Computed values

[PBEsol ΔSCF on r2SCAN+rVV10 geometries] α-quartz SiO2(0001) with a geminal silanol density of 9.7 nm⁻², N atom (in C12H33HfN4; bonded to 2 C and Hf; one of 3 alike) of reacted Hf(NEtMe)4 (turned into C12H33HfN4 (with H from the slab, on O)), 0.70 nm⁻² coverage (remark: its lab check passed, but had no case like this; other products may be lower): N 1s XPS peak position on a binding-energy scale zeroed at the adsorbate-free surface's vacuum level and calibrated with one measured line = 402.81 eV